Computed values

Calculations on As1 Mn1 O4 (space group P2_1/c) with r²SCAN+U yield a J_s of 0.65 T.